DFT results

At the PET-OMAD-S (machine-learned potential) level, a (11-20)-oriented surface of C2 Ge5 Si1 (space group P3m1) (d_slab = 3.6 Å) shows a surface energy γ of 0.65 J m⁻².
According to DFT-PBEsol, an isolated sheet of Cd1 Sb1 Se3 has an IP of 5.70 eV.
According to DFT (LDA), the I_Se defect (site 5 of 7) in Al8 S1 Se7 (space group Pm) (1/14 substitution) (remark: doubtful: the moment doesn't fit the electron count, so bands are partly filled on this k-mesh) has a total spin magnetic moment of the cell of 0.778 μB and a largest local magnetic moment (spin contribution) of 0.041 μB.
According to DFT (LDA), Al1 In3 N6 Sc2 (space group C2/m) has a calculated lowest direct band-gap energy E_dir of 2.618 eV.
At the r2SCAN+rVV10 level, a (110)-oriented surface of Au2 In1 Sc1 (space group Fm-3m) (d_slab = 9.5 Å) shows a work function of 4.31 eV.
At the DFT-r2SCAN level, a neutral Se-on-S antisite in SnSSe (space group Imma) (24-atom cell, from the pure elements) shows a formation energy of 0.14 eV.
According to DFT-PBEsol, the Mn_Si defect in β-tin silicon (space group I41/amd) (1/32 substitution) has a D(E) averaged from about 0.4 eV below to about 0.4 eV above E_F of 0.385 states/eV per atom, a spin polarisation near the Fermi level of -9.14 %, a total spin magnetic moment of the cell of 2.321 μB and a largest local magnetic moment (spin contribution) of 2.355 μB.
At the PET-OMAD-S (machine-learned potential) level, Al1 Re2 V1 (space group F-43m) shows a formation energy of -0.11 eV/atom.
According to MACE-MPA-0 (machine-learned potential), the Sn_Si defect in orthorhombic TiNiSi (1/8 substitution) has a substitution energy of 1.83 eV.
At the DFT-PBEsol level, a (010)-oriented surface of Mg1 O3 Zn2 (space group Imm2) (d_slab = 14.5 Å) shows an IP of 6.19 eV.
At the DFT-PBEsol level, a (100)-oriented surface of Mo3 N2 W1 (space group Imm2) (d_slab = 8.4 Å) shows a surface energy γ of 2.34 J m⁻².
At the DFT (LDA) level, Mo1 N2 Ti3 (space group Imm2) shows a formation energy of -1.38 eV/atom.